DFT results

compound & case & method & remark & initial-state adsorption energy ΔE_ads (negative if energetically favourable) [eV] \\
\hline
hydroxylated α-cristobalite SiO2(101) (single silanols, 4.9 OH/nm²) & reaction O-Al(iBu)2* + NH3 → O-Al(iBu)(NH2)* + isobutane (co-reactant's ligand exchange; following O-H* + Al(iBu)3 → O-Al(iBu)2* + isobutane; the grafted Al is bonded to one O and one OH of the surface), 1.63 nm² supercell & HSE06-D3(BJ)//r2SCAN+rVV10 with a ωB97M-V cluster correction & not checked against measurements; includes a rearrangement of the surface & -1.14 \\